Computed values

KBaMo6Se6 (P-6) (lattice fixed to that of KBaMo6Te6) was studied in r2SCAN, where its mean nearest-neighbor separation equals 2.774 Å and its mean distance between the selenium site and the 4 closest atoms equals 2.723 Å.
La2Co2Ga (R-3m) (on the lattice of La2Co2Si) was studied in PBEsol, where its density of states within about 0.2 eV of the Fermi energy equals 1.126 states/eV per atom.
Within PET-MAD-S 1.6 (machine-learned potential), NbMoIr6 (P-6m2) (+0.8% strain applied along the [1-100] axis) is found to have a mean atomic volume of 14.7 Å³ per atom.
PtAl4Pb (P4/mmm) was studied in PBEsol, where its formation enthalpy equals -0.28 eV/atom.
ordered Hg0.8Cd0.2S0.6Se0.4 (R3m) was studied in HSE06, where its density of states within about 0.2 eV of the Fermi energy equals 0.285 states/eV per atom.
Within PBEsol, Co2PtNi (P4/mmm) (under biaxial strain of -2.4% in the (001) plane) is found to have a unit-cell parameter a of 3.492 Å, a lattice constant c of 3.745 Å, a crystallographic density Dx of 13.51 g/cm^3, a mean nearest-neighbor separation of 2.470 Å, a d_min(Pt–first shell) of 2.470 Å and a longest Pt bond length in the first coordination shell of 2.560 Å.
RuWO4 (I4_1md) was studied in mBEEF, where its formation enthalpy equals -1.75 eV/atom.
WAg3 (Pm-3m) was studied in SevenNet-0 (machine-learned potential) (remark: without LO-TO splitting), where its highest optical phonon frequency at Γ equals 168 cm^-1.
Within v2-sregTM, Ba4TiRuO8 (Cmmm) (-0.5% strain applied along the [010] axis) is found to have a maximum local spin moment of 1.342 μ_B.
CrFe3Te4 (P-43m) was studied in r2SCAN, where its magnetic moment equals 1.50 μB per atom.
ordered PbS0.5Te0.5 (R-3m) (R-3m ordering, 38% unlike pairs) was studied in r2SCAN, where its mean atomic volume equals 30.5 Å³ per atom.
Within BEEF-vdW, TaTi2S2Se4 (Cm) ((001) plane strained biaxially by -1.5%, remaining dimensions unchanged) is found to have a density of states within about 0.2 eV of the Fermi energy of 0.434 states/eV per atom.